Computed values

Compound & Symmetry & Case & Theory & Average outward displacement of the defect's nearest neighbors [Å] & Largest atomic shift in the host crystal [Å] \\
\hline
monoclinic Zr2PtNiGe4 & Pm, monoclinic & neutral Ni-on-Ge antisite defect (Ni_Ge) (next to 3 Ge, 2 Ni, 1 Pt and 3 Zr), 32-atom supercell & DFT-PBEsol & -0.074 & 0.303 \\